crystal	case	functional	remark	result
O-adsorbed freestanding monolayer WSe2	coverage 0.66 per nm²	RPBE-D3//r²SCAN+rVV10	not checked against measurements	energy of adsorption, negative when adsorption is favorable -2.66 eV; adsorption energy with respect to 1/2 O2(g) 0.24 eV
CH2CHCCH on Si-terminated hexagonal MoSi2(10-11)	-	r²SCAN+rVV10//rev-vdW-DF2	the same calculation in rev-vdW-DF2 missed its lab check	Ead (negative = bound) -3.97 eV; E_form using CH4 gas and H2 gas as references 3.66 eV
MoCl5 on H/Mo(321) at an H precoverage of 10.8 atoms/nm²	1.11 nm² cell	r²SCAN+rVV10//rev-vdW-DF2	the same calculation in rev-vdW-DF2 missed its lab check on clean surfaces; the layer rearranges into a higher form than its reference, and a lower one may exist; it may split as it lands	Ead (negative = bound) -5.43 eV
atomic Cl adsorbed on Si(111), with one Cl on each top Si atom	coverage 0.87 per nm²	RPBE-D3//r²SCAN+rVV10	not checked against measurements; a bond of the surface opens	energy of adsorption, negative when adsorption is favorable -0.07 eV; adsorption energy with respect to 1/2 Cl2(g) 1.23 eV
O3 on Rh(211)	-	rev-vdW-DF2	this method missed its lab check; some starts fell apart, so it may be short-lived	Ead (negative = bound) -3.05 eV; E_form using H2O gas and H2 gas as references 5.54 eV
BHCl2 on Ir(111)	-	r²SCAN+rVV10//rev-vdW-DF2	the same calculation in rev-vdW-DF2 missed its lab check; some starts fell apart, so it may be short-lived	Ead (negative = bound) -1.61 eV; formation energy taking HCl(g), BH3(g) and H2(g) as reference states -3.39 eV
SiH3I adsorbed at the Ni-terminated (100) face of δ-Ni2Si, with axes b < a < c	-	RPBE//rev-vdW-DF2	the same calculation in rev-vdW-DF2 missed its lab check	Ead (negative = bound) -1.38 eV; formation energy taking SiH4(g), HI(g) and H2(g) as reference states -2.00 eV
Si2Cl6 on an a-Al2O3 slab with a surface density of 7.2 F per nm²	coverage 0.90 per nm², intact	RPBE-D3//r²SCAN+rVV10	not checked against measurements; one small patch, and a learned potential made the glass; the surface is metastable, as it has a lower form	energy of adsorption, negative when adsorption is favorable -0.65 eV
Hf(NMe2)4 adsorbed on β-Si3N4(0001) with 6.0 F and 6.0 NH per nm²	coverage 0.67 per nm², intact	rev-vdW-DF2//r²SCAN+rVV10	not checked against measurements	energy of adsorption, negative when adsorption is favorable -0.55 eV
aniline adsorbed on amorphous HfO2 with 6.7 OH per nm²	coverage 0.84 per nm², intact	rev-vdW-DF2//r²SCAN+rVV10	not checked against measurements; one small patch, and a learned potential made the glass	energy of adsorption, negative when adsorption is favorable -1.15 eV
CO adsorbed on Al/Ni-terminated NiAl(110) precovered with 4.3 CO per nm²	0.94 nm² cell	RPBE//rev-vdW-DF2	the same calculation in rev-vdW-DF2 missed its lab check on clean surfaces	Ead (negative = bound) -0.80 eV; change in adsorption energy relative to the clean surface (positive = weaker binding) 0.12 eV
Ta(NMe2)5 adsorbed on hydroxylated bixbyite Y2O3(111), with 3.1 bridging OH per nm²	coverage 0.52 per nm², intact	r²SCAN+rVV10	not checked against measurements	energy of adsorption, negative when adsorption is favorable -1.21 eV
pyrrole adsorbed on Si0.5Ge0.5(100)-(2×1), with one H on each dimer atom	coverage 0.82 per nm², intact	r²SCAN+rVV10	not checked against measurements; one random arrangement of the alloy	energy of adsorption, negative when adsorption is favorable -0.32 eV
SiF2 adsorbed on hydroxylated anatase TiO2(001), with 4.7 terminal OH per nm²	coverage 0.78 per nm², intact	HSE06-D3//r²SCAN+rVV10	not checked against measurements; the program warned about an electronic state; the gap nearly closes, so it's sensitive to the cell and method; the real surface's reconstruction is left out; a bond of the surface opens	energy of adsorption, negative when adsorption is favorable -2.11 eV
2,4-dimethyl-1,3-pentadiene adsorbed on bare Cu(111)	coverage 1.14 per nm², intact	r²SCAN+rVV10	this method missed its lab check	energy of adsorption, negative when adsorption is favorable -1.11 eV
AlCpI2 adsorbed on Al-terminated θ-CuAl2(001)	-	optB88-vdW//rev-vdW-DF2	the same calculation in rev-vdW-DF2 missed its lab check; an adsorbate has partly split	Ead (negative = bound) -2.27 eV; formation energy referenced to solid Al and gas-phase CH4, HI and H2 1.42 eV
BCl3 on an a-SiO2 slab with a surface density of 4.1 F per nm²	coverage 0.69 per nm², intact	r²SCAN+rVV10	not checked against measurements; one small patch, and a learned potential made the glass; the surface is metastable, as it has a lower form; at best metastable, as a reacted form is lower in r2SCAN+rVV10	energy of adsorption, negative when adsorption is favorable -0.49 eV
SiH4 adsorbed on Si-terminated C54-TiSi2(111) precovered with 7.3 Cl per nm²	1.36 nm² cell	optB88-vdW//rev-vdW-DF2	the same calculation in rev-vdW-DF2 missed its lab check on clean surfaces; the surface itself rearranges; the layer rearranges into a lower form than its reference; may include a further rebuilding of the surface	Ead (negative = bound) -0.36 eV
HCl on unpassivated IrO2(110)	coverage 0.83 per nm², intact	rev-vdW-DF2	the same calculation in r2SCAN+rVV10 missed its lab check; the search probably missed a loosely bound state; distant slab atoms move, so it may depend on the cell's size; the thin slab distorts; at best metastable, as a reacted form is lower in r2SCAN+rVV10; a bond of the surface opens	energy of adsorption, negative when adsorption is favorable 2.66 eV
(benzene)(1,3-cyclohexadiene)ruthenium adsorbed on hydroxylated monoclinic ZrO2(-111), with 4.5 bridging OH per nm²	coverage 0.75 per nm², intact	RPBE-D3//r²SCAN+rVV10	not checked against measurements	energy of adsorption, negative when adsorption is favorable -0.95 eV
SiHF3 adsorbed on Co/Si-terminated CoSi(100)	-	rev-vdW-DF2	this method missed its lab check	Ead (negative = bound) -1.18 eV; formation energy taking HF(g), SiH4(g) and H2(g) as reference states -5.09 eV
TiCl4 on unpassivated amorphous InGaZnO4	coverage 0.86 per nm², intact	ωB97M-V//r²SCAN+rVV10	not checked against measurements; one small patch, and a learned potential made the glass	energy of adsorption, negative when adsorption is favorable -3.26 eV
SiCl4 adsorbed on germanium (100)-(2×1) terminated with one Cl per dimer atom	coverage 0.78 per nm², intact	RPBE-D3//r²SCAN+rVV10	not checked against measurements	energy of adsorption, negative when adsorption is favorable -0.25 eV
WOCl2 on tetragonal WSi2(112) with Si termination	-	r²SCAN+rVV10//rev-vdW-DF2	the same calculation in rev-vdW-DF2 missed its lab check; may be bound too weakly, as this method favours another spin; some starts fell apart, so it may be short-lived	Ead (negative = bound) -4.39 eV; formation energy referenced to solid W and gas-phase HCl, H2O and H2 -2.85 eV